First-principles data

| formula | case | theory | result |
|---|---|---|---|
| Zn/Si co-substituted wurtzite AlN with cation-site fractions of 12.5% Zn and 12.5% Si | fully relaxed, single Al36Zn6Si6N48 SQS | r²SCAN+rVV10 | average effective coordination number of N 3.8; d_mean(N), bond length 1.872 angstrom |
| wurtzite Al0.75Sc0.25N with Ti on 18.8% of the cation sites and compensating vacancies on 6.25% of the cation sites | stress-free, one quasi-random Al24Sc12Ti9N48 cell | r²SCAN+rVV10 | average effective coordination number of N 3.6; d_mean(N), bond length 1.945 angstrom |
| zinc blende AlN co-doped with 25% Mg and 12.5% Ta on the cation sites | fully relaxed, single Al30Mg12Ta6N48 SQS | r²SCAN+rVV10 | average effective coordination number of N 3.7; d_mean(N), bond length 1.931 angstrom |
| rock salt Al0.67Sc0.33N with Ti on 2.08% of the cation sites and C on 2.08% of the anion sites | stress-free, one quasi-random Al31Sc16TiCN47 cell | r²SCAN+rVV10 | average effective coordination number of N 5.8; d_mean(N), bond length 2.099 angstrom; average effective coordination number of C 5.8; d_mean(C), bond length 2.081 angstrom |
| Ca/Hf co-substituted wurtzite AlN with cation-site fractions of 16.7% Ca and 16.7% Hf | (0001) film, -2% biaxial strain, one Al32Ca8Hf8N48 SQS | r²SCAN+rVV10 | average effective coordination number of N 3.5; d_mean(N), bond length 1.931 angstrom |
| planar-constrained hexagonal h-Al0.75Sc0.25N with 16.7% of the cations replaced by Gd | fully relaxed, single Al28Sc12Gd8N48 SQS | r²SCAN+rVV10 | average effective coordination number of N 4.1; d_mean(N), bond length 2.038 angstrom |
| Mg/Zr co-substituted wurtzite GaN with cation-site fractions of 8.33% Mg and 8.33% Zr | (0001) film, -2% biaxial strain, one Ga40Mg4Zr4N48 SQS | r²SCAN+rVV10 | average effective coordination number of N 3.9; d_mean(N), bond length 1.948 angstrom |
| zinc blende AlN with Zn on 8.33% of the cation sites and Hf on 8.33% of the cation sites | stress-free, one quasi-random Al40Zn4Hf4N48 cell | r²SCAN+rVV10 | average effective coordination number of N 3.9; d_mean(N), bond length 1.912 angstrom |
| Sr/Zr co-substituted wurtzite AlN with cation-site fractions of 12.5% Sr and 12.5% Zr | fully relaxed, single Al36Sr6Zr6N48 SQS | r²SCAN+rVV10 | average effective coordination number of N 3.5; d_mean(N), bond length 1.931 angstrom |
| Ca-Zr co-doped h-BN-like GaN (4.17% Ca, 4.17% Zr of cation sites), constrained to be planar | fully relaxed, single Ga44Ca2Zr2N48 SQS | r²SCAN+rVV10 | average effective coordination number of N 3.6; d_mean(N), bond length 1.962 angstrom |
| planar-constrained hexagonal h-Al0.75Sc0.25N with 33.3% of the cations replaced by Ga | fully relaxed, single Al20Ga16Sc12N48 SQS | r²SCAN+rVV10 | average effective coordination number of N 4.4; d_mean(N), bond length 2.008 angstrom |
| wz-Al0.67Sc0.33N with a cation-site La concentration of 2.08% | fully relaxed, single Al31Sc16LaN48 SQS | r²SCAN+rVV10 | average effective coordination number of N 3.8; d_mean(N), bond length 1.954 angstrom |
| cation-anion co-doped bulk Al0.75Sc0.25N in the graphite-like hexagonal phase (sheets held planar, Be replacing 4.17% of cations and O replacing 4.17% of anions) | fully relaxed, single Al34Sc12Be2N46O2 SQS | r²SCAN+rVV10 | average effective coordination number of N 4.5; d_mean(N), bond length 1.982 angstrom; average effective coordination number of O 3.5; d_mean(O), bond length 1.959 angstrom |
| Ca-Ta co-doped h-BN-like AlN (8.33% Ca, 4.17% Ta of cation sites), constrained to be planar | fully relaxed, single Al42Ca4Ta2N48 SQS | r²SCAN+rVV10 | average effective coordination number of N 4.4; d_mean(N), bond length 1.967 angstrom |
| hexagonal wurtzite Al0.67Sc0.33N with a cation-site Hf fraction of 4.17% and an anion-site C fraction of 4.17% | fully relaxed, single Al30Sc16Hf2C2N46 SQS | r²SCAN+rVV10 | average effective coordination number of N 3.8; d_mean(N), bond length 1.958 angstrom; average effective coordination number of C 4.1; d_mean(C), bond length 2.025 angstrom |
| layered hexagonal (held flat) Ga0.75Sc0.25N with La on 16.7% of the cation sites | stress-free, one quasi-random Ga28Sc12La8N48 cell | r²SCAN+rVV10 | average effective coordination number of N 3.5; d_mean(N), bond length 2.043 angstrom |
| wurtzite Al0.67Sc0.33N with B on 8.33% of the cation sites | (0001) film at -3% biaxial strain, one quasi-random Al28Sc16B4N48 cell | r²SCAN+rVV10 | average effective coordination number of N 3.1; d_mean(N), bond length 1.823 angstrom |
| planar-constrained hexagonal h-Al0.75Sc0.25N with 8.33% of the cations replaced by Ga | film constrained in plane to the (0001) net of the wurtzite phase, equibiaxial strain +3%, alloy modeled by one Al32Sc12Ga4N48 SQS | r²SCAN+rVV10 | average effective coordination number of N 4.2; d_mean(N), bond length 1.957 angstrom |
| rock salt GaN with Zn on 16.7% of the cation sites and Zr on 16.7% of the cation sites | stress-free, one quasi-random Ga32Zn8Zr8N48 cell | r²SCAN+rVV10 | average effective coordination number of N 5.8; d_mean(N), bond length 2.145 angstrom |
| planar-constrained hexagonal h-Ga0.75Sc0.25N with 4.17% of the cations replaced by B | fully relaxed, single Ga34Sc12B2N48 SQS | r²SCAN+rVV10 | average effective coordination number of N 3.4; d_mean(N), bond length 1.933 angstrom |
| Be/Zr co-substituted wurtzite AlN with cation-site fractions of 8.33% Be and 8.33% Zr | fully relaxed, single Al40Be4Zr4N48 SQS | r²SCAN+rVV10 | average effective coordination number of N 3.9; d_mean(N), bond length 1.898 angstrom |
| Zn/Zr co-substituted wurtzite AlN with cation-site fractions of 8.33% Zn and 8.33% Zr | (0001) film, 0% biaxial strain, one Al40Zn4Zr4N48 SQS | r²SCAN+rVV10 | average effective coordination number of N 3.9; d_mean(N), bond length 1.913 angstrom |
| polar orthorhombic HfO2 (space group Pca2_1) with 6.25% of the cations replaced by Ta and 3.12% of the anions replaced by N | fully relaxed, single Hf30Ta2O62N2 SQS | r²SCAN+rVV10 | average effective coordination number of N 3.6; d_mean(N), bond length 2.095 angstrom |
| rock-salt phase of Al0.67Sc0.33N containing 2.08 at.% Ca (cation basis) and 2.08 at.% O (anion basis) | fully relaxed, single Al31Sc16CaN47O SQS | r²SCAN+rVV10 | average effective coordination number of N 5.7; d_mean(N), bond length 2.098 angstrom; average effective coordination number of O 5.0; d_mean(O), bond length 2.116 angstrom |